{"formula": "Y₄PO₄I", "sg": "#12", "xc": "DFT-r2SCAN", "density [g/cm³]": 5.223, "mean distance to the nearest neighbour [Å]": 2.398, "lattice constant a [Å]": 12.65, "lattice constant b [Å]": 3.856, "lattice constant c [Å]": 7.812, "β of the conventional cell [°]": 105.4}
{"formula": "TaTiC", "sg": "#156", "xc": "DFT-PBEsol", "density [g/cm³]": 10.16, "mean distance to the nearest neighbour [Å]": 2.135, "lattice constant a [Å]": 3.052, "lattice constant c [Å]": 4.881, "mean distance from the Ti site to its 3 nearest neighbours [Å]": 2.120}